Calculated properties

Formula	Space group	Case	Method	Result	measured
frankdicksonite (BaF$_{2}$)	-	-	GGA-PBEsol	lowest zone-center optical phonon frequency (negative if imaginary) 182.8 cm^-1; ε$_{∞}$ (isotropic average) 2.404; orientationally averaged refractive index in the long-wavelength limit 1.551; n$_{e}$ − n$_{o}$ 0.000	electronic permittivity 2.16, refractive index 1.4744 (cubic, single crystal, at 589 nm, 298 K)
Ga$_{2}$SeS	-	free-standing 2D crystal, +3% biaxial strain in its plane	GGA-PBEsol	lowest zone-center optical phonon frequency (negative if imaginary) 60.28 cm^-1	-
titanium tungsten oxide TiWO$_{4}$	Cmmm, no. 65	-	PET-MAD-S 1.6 (machine-learned potential)	lowest zone-center optical phonon frequency (negative if imaginary) 106.7 cm^-1	-
HgZn$_{7}$S$_{6}$Se$_{2}$	Cm, no. 8	-	SevenNet-l3i5+D3(BJ) (machine-learned potential)	lowest zone-center optical phonon frequency (negative if imaginary) 25.34 cm^-1	-
Pb$_{2}$CGe	P$\bar{4}$m2, no. 115	-	PET-OMat-S (machine-learned potential)	lowest zone-center optical phonon frequency (negative if imaginary) 59.94 cm^-1	-
calcium strontium zirconium oxide CaSrZr$_{2}$O$_{6}$	P4/mmm, no. 123	-	rigid-ion Morse (force field)	lowest zone-center optical phonon frequency (negative if imaginary) -84.69 cm^-1	-
hcp Mg	P63/mmc	-	MACE-MPA-0 (machine-learned potential)	lowest zone-center optical phonon frequency (negative if imaginary) 119.8 cm^-1	-
NiAl$_{9}$ intermetallic	P$\bar{6}$m2, no. 187	-	EAM (force field)	lowest zone-center optical phonon frequency (negative if imaginary) 32.55 cm^-1	-
Nb2Mo	P-3m1	-	GGA-PBEsol	lowest zone-center optical phonon frequency (negative if imaginary) 176.1 cm^-1	-
Ge$_{5}$Si	Imm2, no. 44	-0.5% biaxial strain in the (001) plane	SevenNet-0 (machine-learned potential)	lowest zone-center optical phonon frequency (negative if imaginary) 70.37 cm^-1	-
Co$_{2}$FeCd intermetallic	Fm$\bar{3}$m, no. 225	-	GGA-PBE	lowest zone-center optical phonon frequency (negative if imaginary) 169.4 cm^-1	-
tungsten molybdenum oxide WMoO$_{6}$	P4mm, no. 99	-	GGA-PBEsol	lowest zone-center optical phonon frequency (negative if imaginary) -410.0 cm^-1	-
GeSi$_{2}$	P$\bar{3}$m1, no. 164	+2.4% biaxial strain in the (0001) plane	MACE-MPA-0 (machine-learned potential)	lowest zone-center optical phonon frequency (negative if imaginary) 80.41 cm^-1	-
lithium zirconium nitride Li$_{2}$ZrN$_{2}$	P$\bar{3}$m1, no. 164	-	GGA-PBE	lowest zone-center optical phonon frequency (negative if imaginary) 191.0 cm^-1; ε$_{∞}$ (isotropic average) 7.639; orientationally averaged refractive index in the long-wavelength limit 2.764; n$_{e}$ − n$_{o}$ -0.618	-
InSbSe$_{3}$	R3m, no. 160	+1.5% biaxial strain in the (0001) plane, other dimensions held	rVV10	lowest zone-center optical phonon frequency (negative if imaginary) 40.24 cm^-1	-
InBP2	P-4m2	-	GGA-PBE	lowest zone-center optical phonon frequency (negative if imaginary) 112.0 cm^-1	-